Simulation summary

Crystal  Symmetry  Functional  Result
Ba4 Br1 P1 Se2  P2/m, No. 10  r²SCAN+rVV10 shifted to the HSE06 gap  long-wavelength index of refraction 2.35; electronic dielectric constant 5.51; refractive index n (λ = 589 nm) 2.50; birefringence in the long-wavelength limit 0.070; birefringence at 589 nm 0.237; photon energy hν at the 1 per micron onset of direct absorption 1.36 eV
Mg1 O12 S3 Zr1  R3c, No. 161  r²SCAN shifted to the HSE06 gap  long-wavelength index of refraction 1.59; electronic dielectric constant 2.54; refractive index n (λ = 589 nm) 1.61; birefringence in the long-wavelength limit 0.006; birefringence at 589 nm 0.007; reciprocal dispersive power 50
Br6 K2 Na1 Sc1  P2_1/c, No. 14  r²SCAN+rVV10 shifted to the HSE06 gap  long-wavelength index of refraction 1.78; electronic dielectric constant 3.17; refractive index n (λ = 589 nm) 1.82; birefringence in the long-wavelength limit 0.005; birefringence at 589 nm 0.006; reciprocal dispersive power 26
Br3 Cl1 Cs2 Mg1  Immm, No. 71  r²SCAN+rVV10 shifted to the HSE06 gap  long-wavelength index of refraction 1.72; electronic dielectric constant 2.97; refractive index n (λ = 589 nm) 1.75; birefringence in the long-wavelength limit 0.017; birefringence at 589 nm 0.019; reciprocal dispersive power 39
C2 Cs1 In1 O6  R-3, No. 148  r²SCAN shifted to the HSE06 gap  long-wavelength index of refraction 1.62; electronic dielectric constant 2.63; refractive index n (λ = 589 nm) 1.64; birefringence in the long-wavelength limit 0.145; birefringence at 589 nm 0.154; reciprocal dispersive power 56
Br4 Co1 Cs1 Li1  P2_1/m, No. 11  r²SCAN+U+rVV10 shifted to the HSE06 gap  long-wavelength index of refraction 1.76; electronic dielectric constant 3.11; refractive index n (λ = 589 nm) 1.80; birefringence in the long-wavelength limit 0.021; birefringence at 589 nm 0.023; reciprocal dispersive power 31
Na1 O6 Si2 Tb1  P2_1/c, No. 14  r²SCAN shifted to the HSE06 gap  long-wavelength index of refraction 1.62; electronic dielectric constant 2.62; refractive index n (λ = 589 nm) 1.63; birefringence in the long-wavelength limit 0.024; birefringence at 589 nm 0.025; reciprocal dispersive power 66
RhSbO4  Pnc2  r²SCAN shifted to the HSE06 gap  long-wavelength index of refraction 2.43; electronic dielectric constant 5.90; refractive index n (λ = 589 nm) 2.60; birefringence in the long-wavelength limit 0.134; birefringence at 589 nm 0.181; photon energy hν at the 1 per micron onset of direct absorption 2.65 eV